First-principles data

Formula; Case; Theory; Hf–C interatomic distance for the bond that reacts in the first reactant [Å]; MBO(Hf–C) for the reacting bond in the first reactant; Hirshfeld atomic charge on hafnium in reactant 1 [e]; Reacting Si-C bond distance in reactant 2 [Å]; Mayer bond order in reactant 2 of the Si–C bond involved in the reaction; q_Hirshfeld(Si) at the reaction site in reactant 2 [e]
gas-phase reaction HfCpCl3 + Si(CH3)(OSiH3)3 → Hf(CH3)Cl3 + Si(OSiH3)3(cyclo[CHCHCHCHCH]); "second reactant: a molecular model of a methyl; surface modeled: a low-k organosilicate"; ωB97X-D3(BJ); 2.47; 1.82; 0.56; 1.84; 1.22; 0.57